We ran r2SCAN on a (1 1 0) slab of cubic SrCu7O12 (space group Im-3) and found that its oxygen adsorption energy calculated with the r²SCAN functional is 2.74 eV, its OH adsorption energy (r2SCAN) is 0.87 eV and its r2SCAN adsorption energy of O relative to that of OH is 1.88 eV.

We ran r2SCAN on a (0 0 1) slab of monoclinic Pd3Bi2S2 (space group C2/m) and found that its oxygen adsorption energy calculated with the r²SCAN functional is 1.38 eV, its CO adsorption energy (r2SCAN) is -0.28 eV and its r2SCAN adsorption energy of O relative to that of CO is 1.661 eV.

When the (0001) surface of AlB2-type TaB2 (space group P6/mmm) (slab: large) is calculated with r2SCAN, the oxygen adsorption energy calculated with the r²SCAN functional is -2.39 eV.

We ran r2SCAN on a (1 1 2) slab of orthorhombic Ti2Ni3Rh3 (space group Pmmm) and found that its oxygen adsorption energy calculated with the r²SCAN functional is -1.29 eV, its nitrogen adsorption energy calculated with the r²SCAN functional is -0.86 eV and its difference in adsorption energies (N minus O) at the r²SCAN level is 0.432 eV.

We ran r2SCAN on a (1 1 0) slab of cubic Mn (space group I-43m) and found that its oxygen adsorption energy calculated with the r²SCAN functional is -1.91 eV, its carbon adsorption energy calculated with the r²SCAN functional is 1.26 eV and its difference in adsorption energies (C minus O) at the r²SCAN level is 3.18 eV.

When a (1 1 2) slab of tetragonal CaMgAl3 (space group I-4m2) is calculated with r2SCAN, the oxygen adsorption energy calculated with the r²SCAN functional is -2.317 eV.

We ran r2SCAN on orthorhombic Zr2PtSi2 (space group Immm) and found that its oxygen adsorption energy calculated with the r²SCAN functional is -2.023 eV.

We ran r2SCAN on a (0 0 1) slab of tetragonal Pt5SnP (space group P4/mmm) and found that its oxygen adsorption energy calculated with the r²SCAN functional is 0.409 eV, its OOH adsorption energy (r2SCAN) is 3.15 eV and its r2SCAN adsorption energy of O relative to that of OOH is -2.74 eV.

We ran r2SCAN on the (210) surface of Co2Ge (space group Pnma) and found that its oxygen adsorption energy calculated with the r²SCAN functional is 0.12 eV, its nitrogen adsorption energy calculated with the r²SCAN functional is -0.09 eV and its difference in adsorption energies (N minus O) at the r²SCAN level is -0.215 eV.

We ran r2SCAN on Nb4VNi4P4 (space group I4/m) and found that its oxygen adsorption energy calculated with the r²SCAN functional is -2.46 eV, its carbon adsorption energy calculated with the r²SCAN functional is 1.56 eV and its difference in adsorption energies (C minus O) at the r²SCAN level is 4.03 eV.

We ran r2SCAN on a (1 0 2) slab of tetragonal Cu3BeSe4 (space group I-42m) (slab: large) and found that its oxygen adsorption energy calculated with the r²SCAN functional is 0.86 eV.

When a (1 0 1) slab of L10 FePd (space group P4/mmm) is calculated with r2SCAN, the oxygen adsorption energy calculated with the r²SCAN functional is -0.521 eV.